DFT results

According to ωB97M-V/SMD//B3LYP-D4 with no outer waters, the aqueous conversion of [FeF4(H2O)2]⁻ (octahedral, sextet) to [FeF4]⁻ (tetrahedral, sextet) (balanced by liquid water) (remark: not checked against measurements) has a ΔG° at 25 °C of -1.9 kJ/mol.
According to ωB97M-V/SMD//B3LYP-D4 with no outer waters, the aqueous conversion of [MnCl(OH)(H2O)4] (octahedral, sextet) to [MnCl(OH)(H2O)2] (tetrahedral, sextet) (balanced by liquid water) (remark: not checked against measurements; a structure keeps a stray imaginary mode) has a ΔG° at 25 °C of -14.2 kJ/mol.
According to LC-ωPBE-D3(BJ)/SMD//B3LYP-D4 with no outer waters, the aqueous conversion of [NbO(C2H4NO2)(OH)2(H2O)] (distorted octahedral, singlet, ligand bound by 1 amine N and 1 carboxyl O) to [NbO(C2H5NO2)(OH)3(H2O)] (octahedral, singlet, ligand bound by 1 carboxyl O, protonated at amine N) (balanced by liquid water; ligand, in any protonation state: glycinate) (remark: not checked against measurements) has a ΔG° at 25 °C of 27.7 kJ/mol.
At the ωB97M-V/SMD//B3LYP-D4 with no outer waters level, the aqueous conversion of [TiO(C4H2O4)(H2O)3] (distorted octahedral, singlet, ligand bound by 2 carboxyl O) to [TiO(C4H3O4)(OH)(H2O)3] (octahedral, singlet, ligand bound by 1 carboxyl O, protonated at carboxyl O) (balanced by liquid water; ligand, in any protonation state: maleate) (remark: not checked against measurements) shows a ΔG° at 25 °C of 14.2 kJ/mol.
According to r2SCAN-D4/SMD//B3LYP-D4 with no outer waters, the aqueous conversion of [In(C6H6O7)(H2O)4]⁺ (pentagonal bipyramidal, singlet, ligand bound by 1 alcohol OH and 2 carboxyl O, protonated at carboxyl O and coordinated alcohol O) to [In(C6H6O7)(H2O)6]⁺ (pentagonal bipyramidal, singlet, ligand bound by 1 carboxyl O, protonated at alcohol O and carboxyl O) (balanced by liquid water; ligand, in any protonation state: citrate) (remark: not checked against measurements) has a ΔG° at 25 °C of 4.6 kJ/mol.
According to r2SCAN-D4/SMD//B3LYP-D4 with no outer waters, the aqueous conversion of [Cu(C7H3NO4)(H2O)2] (square pyramidal, doublet, ligand bound by 2 carboxyl O and 1 ring N) to [Cu(C7H3NO4)(H2O)] (square planar, doublet, ligand bound by 2 carboxyl O and 1 ring N) (balanced by liquid water; ligand, in any protonation state: dipicolinate) (remark: not checked against measurements) has a ΔG° at 25 °C of 7.7 kJ/mol.
According to ωB97M-V/SMD//B3LYP-D4 with 12 explicit outer waters and a learned potential's vibrations, the aqueous conversion of [Al(C2H7O7P2)(H2O)4]²⁺ (octahedral, singlet, ligand bound by 2 phosphoryl O, protonated at alcohol O and phosphoryl O ×3) to [Al(C2H7O7P2)(H2O)5]²⁺ (octahedral, singlet, ligand bound by 1 phosphoryl O, protonated at alcohol O and phosphoryl O ×3) (balanced by liquid water; ligand, in any protonation state: 1-hydroxyethane-1,1-diphosphonate) (remark: not checked against measurements; unsure by about 10 kJ/mol) has a ΔG° at 25 °C of 7.0 kJ/mol.
At the r2SCAN-D4/SMD//B3LYP-D4 with no outer waters level, the aqueous conversion of [HfCl(H2O)7]³⁺ (dodecahedral, singlet) to [HfCl(H2O)8]³⁺ (capped square antiprismatic, singlet) (balanced by liquid water) (remark: not checked against measurements) shows a ΔG° at 25 °C of 25.9 kJ/mol.
According to r2SCAN-D4/SMD//B3LYP-D4 with no outer waters, the aqueous conversion of [TaO(OH)3(H2O)2] (distorted octahedral, singlet) to [Ta(OH)5(H2O)] (octahedral, singlet) (balanced by liquid water) (remark: not checked against measurements) has a ΔG° at 25 °C of -7.1 kJ/mol.
According to ωB97M-V/SMD//B3LYP-D4 with no outer waters, the aqueous conversion of [InF(H2O)5]²⁺ (octahedral, singlet) to [InF(H2O)6]²⁺ (pentagonal bipyramidal, singlet) (balanced by liquid water) (remark: not checked against measurements) has a ΔG° at 25 °C of 19.5 kJ/mol.
At the ωB97M-V/SMD//B3LYP-D4 with no outer waters level, the aqueous conversion of [CrCl(OH)3(H2O)2]⁻ (octahedral, quartet) to [CrCl(OH)3(H2O)]⁻ (square pyramidal, quartet) (balanced by liquid water) (remark: not checked against measurements) shows a ΔG° at 25 °C of 18.0 kJ/mol.
At the ωB97M-V/SMD//B3LYP-D4 with 12 explicit outer waters and a learned potential's vibrations level, the aqueous conversion of [Cu(C2H3N3)(H2O)2]⁺ (T-shaped, singlet, ligand bound by 1 ring N, protonated at ring N) to [Cu(C2H3N3)(H2O)3]⁺ (tetrahedral, singlet, ligand bound by 1 ring N, protonated at ring N) (balanced by liquid water; ligand, in any protonation state: 1,2,3-triazole) (remark: not checked against measurements; unsure by about 10 kJ/mol) shows a ΔG° at 25 °C of 5.0 kJ/mol.